DFT results

Task: estimate the r2SCAN result for slip by 1/2[1-11] on (110) in RuAl in Pm-3m (under 3% compressive strain along the plane's normal, counting the work against that constant stress) (remark: not checked against measurements; this method probably overstates the magnetism).
Answer: unstable stacking fault energy (relaxed only along the normal) 1357 mJ/m², fraction of the slip at the energy's maximum (relaxed only along the normal) 0.54, greatest restoring stress (relaxed only along the normal) 16.14 GPa and fault energy after the whole slip (relaxed only along the normal) 904 mJ/m²

Q: What does r2SCAN with half a core hole give for an O atom (neighbours Zn at 1.91 Å (which has 3 O), Zn at 2.01 Å (4 O), Zn at 2.08 Å (4 O), Zn at 2.11 Å (4 O), Zn at 2.47 Å (5 O)) in amorphous In-Zn oxide (In:Zn = 1:3) (defect-free, quenched sample 3, 1 eV broadening, energy scale calibrated to ZnO's measured peak) (remark: not checked against measurements; a learned potential made the glass)?
A: The peak cross-section of the O K-edge absorption (1st of 4 peaks) is 1.20 Mb, the peak cross-section of the O K-edge absorption (2nd of 4 peaks) is 0.81 Mb, the peak cross-section of the O K-edge absorption (3rd of 4 peaks) is 0.59 Mb and the peak cross-section of the O K-edge absorption (4th of 4 peaks) is 0.48 Mb.